(110)-oriented Ti2MnO6 surface (space group P42/mnm), on: cation, u: Mn 0
functional: r2SCAN+U with 0 eV on Mn
H2O adsorption energy (ΔE_ads) at a cationic metal or metalloid center: -1.74 eV
NH3 adsorption energy (ΔE_ads) at a cationic metal or metalloid center: -1.90 eV
adsorption energy difference (H2O minus NH3) at a metal or metalloid cation site: 0.16 eV

V2Mo3O12 (space group C2/c), (11-1) surface, on: cation
functional: r2SCAN+U
H2O adsorption energy (ΔE_ads) at a cationic metal or metalloid center: -1.54 eV
NH3 adsorption energy (ΔE_ads) at a cationic metal or metalloid center: -2.00 eV
adsorption energy difference (H2O minus NH3) at a metal or metalloid cation site: 0.46 eV